* IrTaCa(101) surface (space group P4/nmm), 15.0 Å thin film: PET-OMAD-S (machine-learned potential) surface energy σ 1.53 J/m2
* Y$_{2}$La$_{2}$Ge$_{2}$O(100) surface (space group I4/mmm), 6.8 Å thin film: HISS (remark: doubtful: it includes the strain energy of another functional's geometry) surface energy σ 1.14 J/m2
* Rh$_{2}$V$_{3}$Ta$_{3}$(10$\bar{1}$0) surface (space group R32), 4.0 Å thin film: r²SCAN+SOC (remark: doubtful: it includes the strain energy of another functional's geometry) surface energy σ 2.95 J/m2
* GaPdMg(10$\bar{1}$0) surface (space group P$\bar{6}$2m), 14.9 Å thin film: HSE06 (remark: doubtful: it includes the strain energy of another functional's geometry) surface energy σ 1.09 J/m2
* Ag$_{8}$Sc(110) surface (space group I4/mmm), 18.3 Å thin film: BLYP surface energy σ 0.58 J/m2
* V$_{2}$TiHfO$_{8}$(010) surface (space group Cmmm), 9.9 Å thin film: HSE06 (remark: doubtful: it includes the strain energy of another functional's geometry) surface energy σ 0.80 J/m2
* NiPdCo(100) surface (space group C2/m), 10.6 Å thin film: HSE06 (remark: doubtful: it includes the strain energy of another functional's geometry) surface energy σ 1.35 J/m2
* CuPd$_{2}$(101) surface (space group I4/mmm), 13.2 Å thin film: PBEsol surface energy σ 1.95 J/m2
* RhLaSi(001) surface (space group P2$_{1}$3), 9.5 Å thin film: r²SCAN+D3(BJ)+SOC surface energy σ 1.68 J/m2
* CaIrO3 (space group R-3), (0001) surface, 14.5 Å film: HSE06 (remark: doubtful: it includes the strain energy of another functional's geometry) surface energy σ 0.69 J/m2
* Sr$_{2}$Ba$_{2}$P$_{2}$O(100) surface (space group I4/mmm), 9.6 Å thin film: SevenNet-l3i5 (machine-learned potential) surface energy σ 0.50 J/m2
* La3Zn2Al (space group P4/mmm), (110) surface, 7.8 Å film: BEEF-vdW (remark: doubtful: it includes the strain energy of another functional's geometry) surface energy σ 0.86 J/m2
* Au$_{3}$Sc(100) surface (space group Pmmn), 4.8 Å thin film: HSE03 (remark: doubtful: it includes the strain energy of another functional's geometry) surface energy σ 0.93 J/m2
* RbMgSbBr6 (space group P312), (11-20) surface, 7.1 Å film: HSE06 surface energy σ 0.07 J/m2
* InPt$_{8}$(100) surface (space group I4/mmm), 8.4 Å thin film: HSE12s (remark: doubtful: it includes the strain energy of another functional's geometry) surface energy σ 2.06 J/m2
* Zn$_{2}$CoSc$_{3}$(110) surface (space group P4/mmm), 9.0 Å thin film: HSE06 (remark: doubtful: it includes the strain energy of another functional's geometry) surface energy σ 1.58 J/m2